Computed values

Crystal & Symmetry & System & Theory & Remark & Result \\
\hline
antimony-doped anatase TiO₂ (I41/amd), 1.56% Ti-site substitution, 4.6×10²⁰ cm⁻³ & - & periodic dopants in the neutral charge state, lattice vectors of the r2SCAN-relaxed undoped host, spin-orbit effects omitted & LAK on r2SCAN geometries & not checked against measurements & Fermi level above the conduction band edge (undoped host with as many electrons in rigid bands) 0.206 eV; density of states at the Fermi level (undoped host with as many electrons in rigid bands) 3.7e+21 per eV per cm³ \\
amorphous mixed oxide of indium, gallium and zinc in the atomic proportions 1:4:1 & - & Ga atom (bonded to 4 O at 1.82 to 1.86 Å) (the higher in coupling of 2 such), defect-free quenched configuration #7 & DFT-r2SCAN & such values missed their lab check; a learned potential made the glass & quadrupole coupling C_Q of ⁷¹Ga 9.4 MHz; field-gradient asymmetry η 0.48 \\
monolayer MoTe₂ with an adsorbed Mn_3 cluster & - & adsorption only, no surface reaction & rev-vdW-DF2 & the same calculation in r2SCAN+rVV10 missed its lab check; an atom lies within the surface; rests on an intact structure that is metastable against reacting with the surface; its magnetic state differs between methods & energy of the heaped or upright form less the flat-lying form -1.39 eV \\
conversion of cyclo[CH(SiH)CHCHCHCH]* to cyclo[CH(Si)CHCHCHCH]* plus H* on the (210)-oriented, Si-terminated HfSi slab (axes b < c < a) & - & - & optB88-vdW//rev-vdW-DF2 & not checked against measurements & reaction energy (each species adsorbed separately) 0.43 eV \\
subsurface interstitial N under the Mo(111) surface & - & the most weakly bound atom of an adsorbed layer of 9.7 N atoms/nm² (5 per cell), with the others left on the surface, most stable site 2.15 to 4.3 Å deep & rev-vdW-DF2 & the layer reconstructs the surface, and other reconstructions may be lower & largest displacement of a host atom (in the cell, from all its N atoms together) 1.56 Å; strain energy of the host lattice (in the cell, from all its N atoms together) 5.19 eV \\
SiBr₂CH₃(ads) → CH₃(ads) + SiBr₂(ads) on ZrSi₂(021) (Si termination, axis order c < a < b) & - & - & optB88-vdW//rev-vdW-DF2 & the same calculation in rev-vdW-DF2 missed its lab check & activation barrier from the adsorbed reactant 1.59 eV \\
clean monoclinic HfO₂(-111) surface & - & Pt atom (bonded to 8 C) of intact adsorbed Pt(MeCp)Me3, θ = 0.76 nm⁻² & PBEsol ΔSCF on r2SCAN+rVV10 geometries & not checked against measurements; less sure for a transition metal in a compound & core-level Pt 4f7/2 binding-energy shift (relative to Pt bonded to 8 C in gaseous Pt(MeCp)Me3) 0.00 eV \\
reaction dmap* + HI* → Hdmap* + I* on Cu(111) & - & Hdmap: 1-dimethylamino-2-propanol, dmap: 1-dimethylamino-2-propoxide & harmonic transition-state theory on optB88-vdW//rev-vdW-DF2 & the same calculation in rev-vdW-DF2 missed its lab check on barriers; a lower path, on which other bonds change too, may exist & log10 of the forward rate constant in s⁻¹ (200 °C, per site at unit coverages) 8.4; log10 of the forward rate constant in s⁻¹ (300 °C, per site at unit coverages) 9.0; log10 of the forward rate constant in s⁻¹ (400 °C, per site at unit coverages) 9.5; log10 of the backward rate constant in s⁻¹ (300 °C, per site at unit coverages) -1.1 \\
isolated Pt adatom on Au(111) at an A step (square microfacet) & - & - & DFT-PBEsol & - & energy at the step's foot relative to the terrace -1.172 eV \\
amorphous mixed oxide of indium, gallium and zinc in the atomic proportions 3:1:1 & - & In atom (neighbours O at 2.09, 2.12, 2.14 and 2.21 Å; H at 1.75 Å; nearest metal Ga at 3.11 Å; 1.75 Å from the defect) at an O vacancy with one H 2.2 Å away (charge -1; as H on metal; the missing O was bonded to 4 In; the metals nearest to the vacant site are In at 1.8 Å, In at 2.0 Å, In at 2.4 Å, In at 2.6 Å and In at 3.7 Å) & DFT-r2SCAN & such values missed their lab check, which had only other elements; a learned potential made the glass; it may ionize in a larger cell; metals trap two of the electrons, and in HSE06 such forms are almost never as stable as charge +1 & quadrupole coupling C_Q of ¹¹⁵In 282 MHz; field-gradient asymmetry η 0.80 \\
bixbyite In2O3 & Ia-3 & N on O's site next to Si on In's site, charge +4, C1 symmetry & RPBE at r2SCAN's lattice & the defect has a further local mode, which wasn't calculated & mean distance from Si to 3 O neighbours (for the defect's Si) 1.642 Å; mean distance from N to 2 O neighbours (for the defect's N) 1.474 Å \\
initially clean Cu₂O(111) with 9.7 adsorbed HBr molecules per nm² & - & removal of one surface atom as H2O(g), 1.24 nm² supercell & rev-vdW-DF2//r2SCAN+rVV10 & not checked against measurements; a rebuilt layer, which a real surface needn't reach; an upper bound & removal energy (at the easiest site found, with any ligands taken from the surface) 0.74 eV \\
Cu(P(CH3)3)Cp adsorbed on Al/Cu-terminated η2-CuAl(001) (axes b < c < a) & - & - & rev-vdW-DF2 & this method missed its lab check & formation energy (against Cu(P(CH3)3)Cp(g)) -1.92 eV; formation energy (against Cu(s), CH4(g), PH3(g) and H2(g)) 5.79 eV \\
H_i in a-In-Al-Zn-O (In:Al:Zn = 3:1:2) & - & model 3 (154 atoms/cell) & DD-PBE0 & a learned potential made the glass; the activation energy is too high, to judge by measurements on In-Ga-Zn oxides & long-range migration barrier from the deepest site (charge +1) 1.59 eV \\
zinc-blende GaP & F-43m & Mg on Ga's site next to interstitial H, charge -1, spin 1/2, about Cs symmetry, nucleus: P with 4 Ga at 2.35 to 2.37 Å, 2.37 Å from the atom with the most spin & DFT-HSE06 & this charge is never the stable one; the isotropic part lacks core polarization & isotropic ³¹P hyperfine coupling a 178 MHz; axial ³¹P hyperfine coupling b (A∥ = a + 2b) 15.9 MHz \\
rutile GeO2 & P42/mnm & Al on Ge's site next to N on O's site, charge +1, spin 1/2, about C1 symmetry, nucleus: Ge with 5 O at 1.84 to 1.92 Å and 1 N at 1.94 Å, 1.94 Å from the atom with the most spin & DFT-HSE06 & this charge is never the stable one; the isotropic part lacks core polarization & principal ⁷³Ge hyperfine value (smallest in size) 13.4 MHz; principal ⁷³Ge hyperfine value (middle in size) 13.5 MHz; principal ⁷³Ge hyperfine value (largest in size) 14.7 MHz \\
Ruddlesden-Popper Ca4Ti3O10 & - & (001) film at 0% biaxial strain, space group P21/c, the ideal Ruddlesden-Popper cell's axes a ≤ b, single domain at 0 K and fixed strain & r2SCAN+rVV10 with PBEsol's Born charges and ε∞ & this method missed its lab check; the Ruddlesden-Popper cell can't hold tilts that may lower it & mean static permittivity 129; static permittivity normal to the film 34.1; static permittivity along a 176; static permittivity along b 176; static permittivity along c 34.0 \\
C₂H₄ adsorbate on a clean GaN(10-10) substrate & - & 1.01 intact molecules per nm² & HSE06-D3//r2SCAN+rVV10 & not checked against measurements & adsorption energy (negative if bound) -1.91 eV \\
α-cristobalite SiO2(101) with 4.9 single silanols per nm² & - & band of the O-H stretch of weakly hydrogen-bonded OH bonded to Si (the lower in wavenumber of 2 such; one mode per cell) at the reacting site after the step O-MoOCl3* + H2O → O-MoOCl2(OH)* + HCl (earlier: MoOCl4 binds at O-H and loses Cl as HCl), 1.6 nm² cell & r2SCAN+rVV10 & such values missed their lab check in r2SCAN+rVV10; the product may have lower forms; rough for a hydrogen-bonded group & anharmonic wavenumber (Morse estimate) 3461 cm-1 \\
non-crystalline In-Ga oxide of metal composition In:Ga = 1:2 & - & O atom (bonded to 2 In and 1 Ga; to 3 In and 1 Ga without the defect; 3.66 Å from the defect) at interstitial H (charge -1; as a hydroxyl; nearest metals Ga at 2.5 Å, Ga at 2.6 Å, In at 2.7 Å, In at 3.2 Å and Ga at 3.2 Å) & DFT-r2SCAN & not checked against measurements; a learned potential made the glass; metals trap two of the electrons, and in HSE06 such forms are almost never as stable as charge +1; without the cell's charged background, about 0.2 eV higher per unit of positive charge; with the core hole its sign may differ & initial-state O 1s binding-energy shift (relative to its element's mean in the defect-free film) -0.62 eV; initial-state O 1s binding-energy shift (relative to the same atom without the defect) -0.30 eV \\
InAlP₂:Sn (P-4m2, [Sn] = 6.8×10²⁰ cm⁻³, 6.25% of In sites) & - & neutral dopants arranged periodically in an ordered alloy, fixed undoped r2SCAN cell, without spin-orbit interaction & TASK on r2SCAN geometries & not checked against measurements; its carriers are neither clearly free nor bound & share of the conduction band edge on Sn 6.3 %; spin splitting of the conduction band edge (minority minus majority) 0.031 eV \\
hafnium zirconate & Pc & Hᵢ–W_Hf pair, spin-polarized, total moment 0 μB at charge state +3 and 1 μB at charge state +2 & DFT-r2SCAN & the pair isn't bound at some charges; such values missed their lab check & relaxation energy (charge +3, from the geometry of charge +2) 0.88 eV; Huang Rhys factor (charge +3, from the geometry of charge +2) 19; effective phonon energy (charge +3, along the +3/+2 configuration coordinate) 39 meV; relaxation energy (charge +2, from the geometry of charge +3) 0.88 eV; Huang Rhys factor (charge +2, from the geometry of charge +3) 19; effective phonon energy (charge +2, along the +3/+2 configuration coordinate) 38 meV \\
rock salt-type AlN:Ga,Y (4.17% Ga, 4.17% Y, relative to all cations) & - & zero stress, one Al₄₄Ga₂Y₂N₄₈ special quasirandom structure (SQS) & DFT-r2SCAN & the same calculation in r2SCAN+rVV10 missed its lab check & energy relative to the wurtzite phase 397.6 meV per formula unit \\
zinc-blende CdTe & F-43m & Re on Cd's site & r2SCAN+rVV10 & this charge state isn't settled & distance from the Re atom to its nearest neighbour, Te (charge +2) 2.59 Å; displacement of the Re atom from the lattice site (charge +2) 0.03 Å \\